DFT results

C_i near SiO2/4H-SiC on the polar (0001) and (0001̄) faces (model 3), 4H-SiC (0001) Si-face/SiO2, interface 1, 1.9 Å into the 4H-SiC, charge +2 bonded to 1 C and 2 Si, charge -2 bonded to 4 Si
functional: r2SCAN
remark: one site in one model; its depth differs with its charge; the same calculation in HSE06 missed its lab check
(+2/+1) charge transition level above the VBM of 4H-SiC: 0.28 eV